Computed values

PBEsol run on Al4Cu2Fe in R-3m, No. 166, (0001)-oriented surface, slab thickness = 13.2 Å finished: mean nearest-neighbor separation = 2.466 Å, z_max − z_min of the slab's atomic positions = 11.46 Å, min. internuclear distance = 2.463 Å
r2SCAN+SOC run on WU2 in I4/mmm, No. 139, (100)-oriented surface, slab thickness = 6.8 Å finished: WF = 3.57 eV
r2SCAN run on In5Al3Sb8 in Cm, neutral In vacancy (site 1 of 5), 48-atom cell, from the pure elements finished: defect formation energy = 2.64 eV
PBEsol run on Cu2RhFe in I-4m2, No. 119, (100)-oriented surface, slab thickness = 7.3 Å finished: magnetization M = 0.94 μ_B/atom
PBEsol run on Ga4N3As in Pm, No. 6, point defect V_N[0] (site 3 of 3), 32 atoms per supercell, pure elements as reference finished: defect formation energy = 1.57 eV
r2SCAN run on Au2GeSb in R-3m, No. 166, (11-20)-oriented surface, slab thickness = 4.0 Å finished: mean nearest-neighbor separation = 2.563 Å, z_max − z_min of the slab's atomic positions = 2.158 Å, min. internuclear distance = 2.516 Å
AM05 run on CuAg3Zn2Si2S8 in C2 (remark: doubtful: it includes the strain energy of another functional's geometry) finished: ΔH_mix relative to Cu2ZnSiS4 (I-4) and Ag2ZnSiS4 (I-4) = 3.911 meV/atom
PBEsol run on Co2FeCr in P4/mmm, No. 123, point defect V_Fe[0], 32 atoms per supercell, pure elements as reference (remark: doubtful) finished: defect formation energy = 2.49 eV